crystal  case  functional  d(Se–Se) [Å]
gaseous Se2⁺  doublet, cation of: diselenium  ωB97X-D3(BJ)  2.065
gaseous Se2⁻  doublet, anion of: diselenium  ωB97X-D3(BJ)  2.254